Computed values

ZrO₂ in the tetragonal P42/nmc structure with La replacing 6.25% of the cations, charge-balanced by vacancies on 1.56% of the O sites, lattice-matched to the polar phase's (001) plane under -1% biaxial strain, own minimum-energy orientation, cation disorder from a single Zr₃₀La₂O₆₃ SQS
functional: r2SCAN meta-GGA
remark: not checked against measurements
average ion-clamped dielectric constant ε∞: 5.01

polar orthorhombic ZrO₂ (space group 29) with cation-site Tm at 18.8% and compensating O vacancies on 4.69% of the O sublattice, zero pressure, one Zr₂₆Tm₆O₆₁ SQS
functional: r2SCAN+rVV10
remark: not checked against measurements; the polar phase is strongly distorted
average ion-clamped dielectric constant ε∞: 4.81

Ti-substituted Hf₀.₅Zr₀.₅O₂ with the tetragonal P42/nmc structure and an Ti cation fraction of 6.25%, lattice-matched to the polar phase's (111) plane under -2% biaxial strain, own minimum-energy orientation, cation disorder from a single Hf₁₅Zr₁₅Ti₂O₆₄ SQS
functional: r2SCAN+rVV10
remark: not checked against measurements; the tetragonal cell is distorted, and is tetragonal only on average
average ion-clamped dielectric constant ε∞: 4.89

polar orthorhombic (Pca21) ZrO2 with Y on 3.12% of the cation sites and Ta on 3.12% of the cation sites, stress-free, one quasi-random Zr30YTaO64 cell
functional: HSE06 hybrid DFT
remark: not checked against measurements
average ion-clamped dielectric constant ε∞: 4.68

charge-compensated Y/Ga co-doped polar orthorhombic Hf₀.₅Zr₀.₅O₂ (Pca2_1) with Y on 6.25% and Ga on 6.25% of cation sites and vacancies on 3.12% of O sites, zero pressure, one Hf₁₄Zr₁₄Y₂Ga₂O₆₂ SQS
functional: r2SCAN meta-GGA
remark: not checked against measurements
average ion-clamped dielectric constant ε∞: 4.72

polar orthorhombic (Pca21) HfO2 with La on 3.12% of the cation sites, Al on 3.12% of the cation sites and compensating vacancies on 1.56% of the O sites, stress-free, one quasi-random Hf30LaAlO63 cell
functional: r2SCAN meta-GGA
remark: not checked against measurements
average ion-clamped dielectric constant ε∞: 4.67

tetragonal (P42/nmc) Hf0.5Zr0.5O2 with uncompensated vacancies on 6.25% of the O sites, stress-free, one quasi-random Hf16Zr16O60 cell
functional: DFT (PBEsol)
remark: not checked against measurements
average ion-clamped dielectric constant ε∞: 6.60

P21/c monoclinic phase of ZrO₂ with Ca dopants at 3.12% of cation sites and charge-neutralizing O vacancies at 1.56% of sites, zero pressure, one Zr₃₁CaO₆₃ SQS
functional: r2SCAN+rVV10
remark: not checked against measurements
average ion-clamped dielectric constant ε∞: 4.81

polar orthorhombic (Pca21) ZrO2 with Gd on 3.12% of the cation sites and F on 1.56% of the anion sites, stress-free, one quasi-random Zr31GdO63F cell
functional: r2SCAN+rVV10
remark: not checked against measurements
average ion-clamped dielectric constant ε∞: 5.00

tetragonal (P42/nmc) HfO2 with Zr on 25% of the cation sites, with the dopants filling adjacent cation planes in turn, normal to the polar phase's b axis, stress-free, Hf24Zr8O64 cell
functional: DFT (PBEsol)
remark: not checked against measurements
average ion-clamped dielectric constant ε∞: 5.28

tetragonal (P42/nmc) Hf0.5Zr0.5O2 with Ge on 6.25% of the cation sites, stress-free, one quasi-random Hf15Zr15Ge2O64 cell
functional: r2SCAN meta-GGA
remark: not checked against measurements; the cell is held, and may deform if free
average ion-clamped dielectric constant ε∞: 4.84

monoclinic (P21/c) ZrO2 with Sm on 18.8% of the cation sites and compensating vacancies on 4.69% of the O sites, stress-free, one quasi-random Zr26Sm6O61 cell
functional: DFT-LDA
remark: not checked against measurements
average ion-clamped dielectric constant ε∞: 5.08

ZrO₂ in the tetragonal P42/nmc structure with Al replacing 6.25% of the cations, charge-balanced by vacancies on 1.56% of the O sites, lattice-matched to the polar phase's (001) plane under 0% biaxial strain, own minimum-energy orientation, cation disorder from a single Zr₃₀Al₂O₆₃ SQS
functional: DFT-LDA
remark: not checked against measurements
average ion-clamped dielectric constant ε∞: 5.39

P21/c monoclinic phase of HfO₂ with La dopants at 18.8% of cation sites and charge-neutralizing O vacancies at 4.69% of sites, zero pressure, one Hf₂₆La₆O₆₁ SQS
functional: DFT (PBEsol)
remark: not checked against measurements
average ion-clamped dielectric constant ε∞: 4.84

Ti-substituted ZrO₂ with the tetragonal P42/nmc structure and an Ti cation fraction of 6.25%, zero pressure, one Zr₃₀Ti₂O₆₄ SQS
functional: DFT (PBEsol)
remark: not checked against measurements; the cell is held, and may deform if free
average ion-clamped dielectric constant ε∞: 5.65

HfO₂:(Gd,Nb) in the polar Pca2₁ phase, on 6.25% and 6.25% of cation sites respectively, zero pressure, one Hf₂₈Gd₂Nb₂O₆₄ SQS
functional: HSE06 hybrid DFT
remark: not checked against measurements
average ion-clamped dielectric constant ε∞: 4.49

monoclinic (P21/c) HfO2 with Ca on 3.12% of the cation sites and compensating vacancies on 1.56% of the O sites, stress-free, one quasi-random Hf31CaO63 cell
functional: HSE06 hybrid DFT
remark: not checked against measurements
average ion-clamped dielectric constant ε∞: 4.21

P21/c monoclinic phase of Hf₀.₅Zr₀.₅O₂ with Cr dopants at 12.5% of cation sites and charge-neutralizing O vacancies at 3.12% of sites, zero pressure, one Hf₁₄Zr₁₄Cr₄O₆₂ SQS
functional: DFT (PBEsol)
remark: not checked against measurements
average ion-clamped dielectric constant ε∞: 5.37

HfO₂ in the tetragonal P42/nmc structure with Yb replacing 18.8% of the cations, charge-balanced by vacancies on 4.69% of the O sites, zero pressure, one Hf₂₆Yb₆O₆₁ SQS
functional: HSE06 hybrid DFT
remark: not checked against measurements; the tetragonal cell is distorted, and is tetragonal only on average; nearer to cubic than to tetragonal
average ion-clamped dielectric constant ε∞: 4.30

monoclinic ZrO₂ (P21/c), relaxed lattice, no epitaxial constraint
functional: DFT (PBEsol)
remark: not checked against measurements
average ion-clamped dielectric constant ε∞: 5.31

HfO₂ in the tetragonal P42/nmc structure with Y replacing 6.25% of the cations, charge-balanced by vacancies on 1.56% of the O sites, lattice-matched to the polar phase's (111) plane under +1% biaxial strain, own minimum-energy orientation, cation disorder from a single Hf₃₀Y₂O₆₃ SQS
functional: r2SCAN meta-GGA
remark: not checked against measurements; the tetragonal cell is distorted, and is tetragonal only on average
average ion-clamped dielectric constant ε∞: 4.64

ZrO₂ in the tetragonal P42/nmc structure with Sc replacing 18.8% of the cations, charge-balanced by vacancies on 4.69% of the O sites, zero pressure, one Zr₂₆Sc₆O₆₁ SQS
functional: DFT-LDA
remark: not checked against measurements
average ion-clamped dielectric constant ε∞: 5.43

tetragonal (P42/nmc) HfO₂ doped with Si on 3.12% of the cation sites, plus uncompensated vacancies on 1.56% of the O sites, zero pressure, one Hf₃₁SiO₆₃ SQS
functional: DFT (PBEsol)
remark: not checked against measurements; the cell is held, and may deform if free
average ion-clamped dielectric constant ε∞: 5.30

Hf₀.₅Zr₀.₅O₂ in the tetragonal P42/nmc structure with Ga replacing 6.25% of the cations, charge-balanced by vacancies on 1.56% of the O sites, lattice-matched to the polar phase's (001) plane under 0% biaxial strain, own minimum-energy orientation, cation disorder from a single Hf₁₅Zr₁₅Ga₂O₆₃ SQS
functional: DFT (PBEsol)
remark: not checked against measurements; the tetragonal cell is distorted, and is tetragonal only on average
average ion-clamped dielectric constant ε∞: 5.25